## NH2NH adsorbed on Ru(10-15) precovered with 2.2 tmm per nm², 1.35 nm² cell, tmm: trimethylenemethane
rev-vdW-DF2 results
remark: this method missed its lab check on clean surfaces; the layer rearranges into a lower form than its reference; the search may have missed a lower arrangement of the layer
formation energy relative to NH3(g) and H2(g): 0.23 eV
change in adsorption energy relative to the clean surface (positive = weaker binding): 0.29 eV